PdCrSnO6 (P42nm), at 300 K by r2SCAN => lattice thermal conductivity within one 100 nm grain (a) 10 W/(m K), lattice thermal conductivity within one 100 nm grain (b) 10 W/(m K), lattice thermal conductivity within one 100 nm grain (c) 9.0 W/(m K)